Calculated properties

KInS2 (I-42d)
functional: HSEsol
theoretical band gap: 2.95 eV

1:2 ordered perovskite barium zinc tantalate
functional: r²SCANh
formation energy: -3.12 eV/atom

Na5InO4 (P-42m)
functional: DFT (r2SCAN)
volume: 16.4 Å³/atom

CrNbOF5 (P1)
functional: r²SCAN+rVV10
density: 4.15 g/cm³
energy above competing phases: 41 meV/atom
cohesive energy: 5.33 eV/atom